{"formula": "MgSc2Ni", "sg": "P4/mmm", "xc": "PBEsol", "DOS within ~0.2 eV of EF [states/eV per atom]": 0.801, "mean carrier speed at the Fermi energy [10⁵ m/s]": 3.822}